Computed values

Pt₄Fe₅ [I4/mmm] was studied in PBEsol, where its E_f equals -0.12 eV atom⁻¹.
Within LDA, a substitutional Cd impurity at the Sn site (site 2 of 2) in Sn₂Fe [Fmmm] (1 in 24) is found to have a density of states N(E) averaged over approximately EF ± 0.4 eV of 0.555 states/eV per atom, a M_tot per cell of 0.000 Bohr magnetons and a maximum local spin moment of 1.988 Bohr magnetons.
Within r²SCAN, the (1 0 0) face of SnAlS₂ [I4/mcm] (7.8 Å film) is found to have a density of states N(E) averaged over approximately EF ± 0.2 eV of 0.323 states/eV per atom.
GaIrHfCa [F4̄3m] was studied in r²SCAN, where its incompressibility equals 134 GPa.
The (100) surface of Mg2La2Sb2N [I4/mmm] (9.1 Å film) was studied in r²SCAN, where its mean NN distance equals 2.474 Å, its distance between the top and bottom atomic planes of the slab equals 7.090 Å and its closest atom–atom distance equals 2.111 Å.
A neutral N-on-C antisite defect in Nb₃CN₂ [Cmc2₁] (24-atom cell) was studied in r²SCAN, where its density of states N(E) averaged over approximately EF ± 0.4 eV equals 0.314 states/eV per atom.
The (1 0 0) face of Na₂RbH₃ [Immm] (7.6 Å film) was studied in HSE06, where its calculated Eg (direct) equals 3.604 eV.
A neutral F interstitial in Sn6GeSi5 [Pm] (24-atom cell) was studied in HSE06, where its density of states N(E) averaged over approximately EF ± 0.4 eV equals 0.161 states/eV per atom.